First-principles data

- ScTa₆Nb₂ (P3̄m1, No. 164), -2% [112̄0] uniaxial strain: DFT-r2SCAN theoretical bandgap 0.00 eV
- BI₃ (boron iodide) (P6₃/m, No. 176), at a pressure of 8 GPa: HSE06+D3 theoretical bandgap 2.54 eV